| Crystal | Symmetry | System | Method | Result |
|---|---|---|---|---|
| Ir$_5$Co | Amm2, #38 | magnetic moments in a 90° spiral | PBEsol | ⟨d$_{NN}$⟩ 2.649 Å |
| CsLaTe$_2$ | P6$_3$/mmc, #194 | at the lattice parameters of CsEuTe$_2$ | PBEsol | ⟨d$_{NN}$⟩ 3.319 Å; average of the 6 shortest interatomic distances from the La site 3.187 Å |
| Ti$_3$NbCoAl$_5$ | P4mm, #99 | under uniaxial strain of -3% in the [001] direction, other dimensions fixed | r2SCAN | ⟨d$_{NN}$⟩ 2.683 Å; shortest center-to-vertex distance in the Co coordination polyhedron 2.421 Å; longest Co bond length in the first coordination shell 2.424 Å |
| Co$_2$B | P6$_3$/mmc, #194 | at the lattice parameters of Pt$_2$B | r2SCAN | ⟨d$_{NN}$⟩ 2.138 Å; average of the 3 shortest interatomic distances from the Co site 2.138 Å |
| SrPd2Si2 | P4/nmm | +1.12% shear strain between [001] and [110] | r2SCAN | ⟨d$_{NN}$⟩ 2.630 Å; shortest center-to-vertex distance in the Sr coordination polyhedron 3.265 Å; longest Sr bond length in the first coordination shell 3.791 Å |
| ZnSeO$_4$ | I4$_1$/a, #88 | under uniaxial strain of +1.5% in the [100] direction, other dimensions fixed | r²SCAN+D3(BJ) | ⟨d$_{NN}$⟩ 1.721 Å; shortest center-to-vertex distance in the Zn coordination polyhedron 2.012 Å; longest Zn bond length in the first coordination shell 2.022 Å |
| V2GaC | P63/mmc | +2.4% biaxial strain in the (10-10) plane, other dimensions held | r2SCAN | ⟨d$_{NN}$⟩ 2.201 Å; shortest center-to-vertex distance in the V coordination polyhedron 2.016 Å; longest V bond length in the first coordination shell 2.036 Å |
| TaTiPt$_2$ | P4/mmm, #123 | at the lattice parameters of TaTiRu$_2$ | r2SCAN | ⟨d$_{NN}$⟩ 2.699 Å; average of the 8 shortest interatomic distances from the Pt site 2.699 Å |
| LaFeO$_3$ | R$\bar{3}$c, #167 | magnetic moments in a 90° spiral | PBEsol | ⟨d$_{NN}$⟩ 2.033 Å |
| CrCo$_2$Ge | P4/mmm, #123 | under biaxial strain of +1.6% in the (110) plane, other dimensions fixed | PBEsol | ⟨d$_{NN}$⟩ 2.489 Å; shortest center-to-vertex distance in the Co coordination polyhedron 2.489 Å; longest Co bond length in the first coordination shell 3.018 Å |
| CoNi$_3$ | I4/mmm, #139 | at the lattice parameters of PtNi$_3$ | r2SCAN | ⟨d$_{NN}$⟩ 2.547 Å; average of the 12 shortest interatomic distances from the Co site 2.561 Å |
| FeV$_2$TeSe$_5$ | Cm, #8 | at the lattice parameters of FeV$_2$TeS$_5$ | rVV10 | ⟨d$_{NN}$⟩ 2.445 Å; average of the 3 shortest interatomic distances from the Se site 2.497 Å |
| Ti5TaSb2 | P-4m2 | +2% uniaxial strain along [001], other dimensions held | r2SCAN | ⟨d$_{NN}$⟩ 2.676 Å; shortest center-to-vertex distance in the Ti coordination polyhedron 2.564 Å; longest Ti bond length in the first coordination shell 3.373 Å |
| Hf$_4$TiNbN$_6$ | P3m1, #156 | [0001]–[1$\bar{1}$00] shear strain: +3.6% | r2SCAN | ⟨d$_{NN}$⟩ 2.179 Å; shortest center-to-vertex distance in the Nb coordination polyhedron 2.216 Å; longest Nb bond length in the first coordination shell 2.284 Å |
| AuCu$_5$Sn$_6$ | C2/m, #12 | [001]–[010] shear strain: +6.75% | PBEsol | ⟨d$_{NN}$⟩ 2.575 Å; shortest center-to-vertex distance in the Cu coordination polyhedron 2.483 Å; longest Cu bond length in the first coordination shell 2.838 Å |
| Zn$_2$TiO$_4$ | P4$_3$22, #95 | under biaxial strain of +1.5% in the (001) plane, other dimensions fixed | HSE06 | ⟨d$_{NN}$⟩ 1.966 Å; shortest center-to-vertex distance in the Zn coordination polyhedron 2.011 Å; longest Zn bond length in the first coordination shell 2.193 Å |
| VCuCd$_2$ | P4/mmm, #123 | at the lattice parameters of VCuGa$_2$ | PBEsol | ⟨d$_{NN}$⟩ 2.626 Å; average of the 12 shortest interatomic distances from the Cd site 2.654 Å |
| MgNi6Ga | P4/mmm | on the lattice of MgPt6Ga | PBEsol | ⟨d$_{NN}$⟩ 2.649 Å; average of the 12 shortest interatomic distances from the Ni site 2.760 Å |
| Co2SiGe | Cm | +1.6% uniaxial strain along [001], other dimensions held | r2SCAN | ⟨d$_{NN}$⟩ 2.347 Å; shortest center-to-vertex distance in the Si coordination polyhedron 2.321 Å; longest Si bond length in the first coordination shell 2.840 Å |
| SnSi$_2$ | Pmna, #53 | under uniaxial strain of +3% in the [010] direction, other dimensions fixed | r2SCAN | ⟨d$_{NN}$⟩ 2.473 Å; shortest center-to-vertex distance in the Sn coordination polyhedron 2.630 Å; longest Sn bond length in the first coordination shell 2.858 Å |
| Ti$_3$Mo$_5$ | P4/mmm, #123 | under biaxial strain of +2.4% in the (110) plane, other dimensions fixed | r2SCAN | ⟨d$_{NN}$⟩ 2.705 Å; shortest center-to-vertex distance in the Ti coordination polyhedron 2.736 Å; longest Ti bond length in the first coordination shell 3.202 Å |
| Cs$_4$CdIn$_2$Cl$_{12}$ | R$\bar{3}$m, #166 | at the lattice parameters of Cs$_4$CdBi$_2$Cl$_{12}$ | r2SCAN | ⟨d$_{NN}$⟩ 2.811 Å; average of the 6 shortest interatomic distances from the In site 2.576 Å |
| MgGa$_2$SnN$_4$ | Pmm2, #25 | at the lattice parameters of MgSc$_2$SnN$_4$ | HSE06 | ⟨d$_{NN}$⟩ 2.054 Å; average of the 5 shortest interatomic distances from the Ga site 2.181 Å |
| cubic CsPbCl$_3$ | - | under biaxial strain of +1% in the (001) plane, other dimensions fixed | r2SCAN | ⟨d$_{NN}$⟩ 3.084 Å; shortest center-to-vertex distance in the Cl coordination polyhedron 2.833 Å; longest Cl bond length in the first coordination shell 2.862 Å |
| MgCd3Se4 | P21/m | on the lattice of MgCd3S4 | r2SCAN | ⟨d$_{NN}$⟩ 2.675 Å; average of the 6 shortest interatomic distances from the Se site 2.701 Å |
| RbHg2GaTe4 | I222 | on the lattice of RbHg2InTe4 | r2SCAN | ⟨d$_{NN}$⟩ 2.823 Å; average of the 4 shortest interatomic distances from the Ga site 2.657 Å |
| TaCr$_2$B$_4$ | Immm, #71 | at the lattice parameters of VCr$_2$B$_4$ | r2SCAN | ⟨d$_{NN}$⟩ 1.926 Å; average of the 12 shortest interatomic distances from the Ta site 2.314 Å |
| ordered In$_{0.3}$Ga$_{0.3}$Al$_{0.4}$P$_{0.6}$As$_{0.4}$ | Cm, #8 | at the lattice parameters of In$_3$Ga$_3$Al$_4$P$_6$Sb$_4$ | r2SCAN | ⟨d$_{NN}$⟩ 2.500 Å; average of the 4 shortest interatomic distances from the As site 2.569 Å |
| Pt$_3$SSe$_5$ | P31m, #157 | under uniaxial strain of +1.5% in the [11$\bar{2}$0] direction, other dimensions fixed | r²SCAN+D3(BJ) | ⟨d$_{NN}$⟩ 2.471 Å; shortest center-to-vertex distance in the S coordination polyhedron 2.418 Å; longest S bond length in the first coordination shell 2.428 Å |
| ordered Hf$_{0.5}$Zr$_{0.5}$TiVRu | P$\bar{4}$m2, #115 | at the lattice parameters of HfZrTi$_2$Mn$_2$Ru$_2$ | PBEsol | ⟨d$_{NN}$⟩ 2.672 Å; average of the 8 shortest interatomic distances from the V site 2.678 Å |
| TiIr | P4/mmm | +1.8% shear strain between [001] and [100] | r2SCAN | ⟨d$_{NN}$⟩ 2.686 Å; shortest center-to-vertex distance in the Ir coordination polyhedron 2.686 Å; longest Ir bond length in the first coordination shell 2.920 Å |
| Gd2CrO6 | I-42m | on the lattice of Gd2MoO6 | PBEsol | ⟨d$_{NN}$⟩ 1.953 Å; average of the 4 shortest interatomic distances from the Cr site 1.653 Å |